Simulation summary

## HfTiSO [P3m1]
SevenNet-0 (machine-learned potential) results
G<sub>Hill</sub>: 47.02 GPa
E<sub>Hill</sub>: 121.9 GPa
stiffness matrix element C11: 157.7 GPa
stiffness matrix element C12: 37.46 GPa
stiffness matrix element C13: 70.01 GPa
stiffness matrix element C33: 276.8 GPa

## SnMgTe2 [R-3m]
PET-OMat-S (machine-learned potential) results
remark: without LO-TO splitting
highest phonon wavenumber at q = 0 (without LO–TO splitting): 190 1/cm